Computed values

Crystal	Symmetry	Case	Method	Remark	Result
sapphire (aluminum oxide)	-	nitrogen-yttrium pair (N_O–Y_Al), most stable geometry for each charge state	r²SCAN	not checked against measurements	lowest of the three principal elastic dipole components, charge +1, Fermi level pinned to the VBM (positive = lattice dilation) 17.2 eV; intermediate principal value of the force dipole tensor (elastic dipole, positive for dilation of the crystal) in the +1 charge state, E_F at the valence band top 25.5 eV; P_1 in the +1 charge state for E_F = E_v (elastic dipole principal values ordered P_1 ≥ P_2 ≥ P_3, positive for dilatation of the crystal) 32.2 eV
4H-silicon carbide	-	germanium-oxygen pair (Ge_Si–O_C), most stable geometry for each charge state	r²SCAN	not checked against measurements	minimum principal component of the elastic dipole tensor for q = 0 (positive = expansive) -4.6 eV; P_2 (q = 0), elastic dipole tensor eigenvalue with P_1 ≤ P_2 ≤ P_3 (positive for expansion) 7.1 eV; maximum eigenvalue of the elastic dipole tensor P_ij for q = 0 (positive = expansive) 20.2 eV
wurtzite GaN	P63mc	Be on Ga's site next to a vacancy of Ga, in its lowest form at each charge	r²SCAN	the spin is unsure; not checked against measurements	lowest of the three principal elastic dipole components, charge -1, Fermi level pinned to the VBM (positive = lattice dilation) -7.5 eV; intermediate principal value of the force dipole tensor (elastic dipole, positive for dilation of the crystal) in the -1 charge state, E_F at the valence band top -5.0 eV; P_1 in the -1 charge state for E_F = E_v (elastic dipole principal values ordered P_1 ≥ P_2 ≥ P_3, positive for dilatation of the crystal) -3.8 eV
ferroelectric orthorhombic hafnia	-	magnesium-titanium pair (Mg_Hf–Ti_Hf), most stable geometry for each charge state	HSE06	not checked against measurements	lowest of the three principal elastic dipole components, charge -2, Fermi level pinned to the VBM (positive = lattice dilation) -3.6 eV; intermediate principal value of the force dipole tensor (elastic dipole, positive for dilation of the crystal) in the -2 charge state, E_F at the valence band top -0.3 eV; P_1 in the -2 charge state for E_F = E_v (elastic dipole principal values ordered P_1 ≥ P_2 ≥ P_3, positive for dilatation of the crystal) 1.2 eV
HfZrO4 (HZO)	Pc, No. 7	gallium-nitrogen pair (Ga_Hf–N_O), ordered alloy, lowest-energy configuration for each charge state	r²SCAN	the supercell may bias an open shell's anisotropy; not checked against measurements	lowest of the three principal elastic dipole components, charge +1, Fermi level pinned to the VBM (positive = lattice dilation) 1.1 eV; intermediate principal value of the force dipole tensor (elastic dipole, positive for dilation of the crystal) in the +1 charge state, E_F at the valence band top 5.1 eV; P_1 in the +1 charge state for E_F = E_v (elastic dipole principal values ordered P_1 ≥ P_2 ≥ P_3, positive for dilatation of the crystal) 7.7 eV